Calculated properties

When Zr$_{8}$B$_{5}$AsN$_{4}$ (space group P6$_{3}$/mmc) is calculated with r2SCAN meta-GGA, the compression modulus is 221 GPa.